First-principles data

Calculations on a Zn atom (bonded to 4 O; 3.38 Å from the defect) at an O vacancy (charge +2; the missing O was bonded to 1 Ga and 3 Zn; nearest metals Zn at 2.3 Å, Zn at 2.4 Å, Zn at 2.6 Å, Ga at 3.0 Å and Zn at 3.4 Å) in amorphous oxide with a metal composition of In:Ga:Zn = 2:1:3 with HSE06 on r²SCAN geometries (remark: such values missed their lab check; a learned potential made the glass) yield a quadrupole coupling C_Q of ⁶⁷Zn of 14.4 MHz.